Computed values

| Formula | Space group | Theory | γ_surf [J/m²] |
|---|---|---|---|
| rhombohedral Ba3Sb2O8(0001) surface | #166 | DFT-r2SCAN | 0.67 |